Computed values

## thermal ALD of Ru on Ru(10-11) from Ru(EtCp)(dmpd), then CH3OH, doses: 10 Pa for 2 s then 100 Pa for 10 s, with 5 s purges, dmpd: 2,4-dimethylpentadienyl
a mean-field microkinetic model on rev-vdW-DF2 (worse than guessing on published processes) results
remark: this model missed its lab check; the model has no sink for the precursor's carbon, so any that stays limits growth; no growth of Ru, with solid C favoured; that may be false, as this functional puts deposition too far uphill
net Ru growth per cycle (100 °C): 0.00 atoms/nm²
net Ru growth per cycle (200 °C): 0.00 atoms/nm²
net Ru growth per cycle (300 °C): 0.00 atoms/nm²
net Ru growth per cycle (400 °C): 0.00 atoms/nm²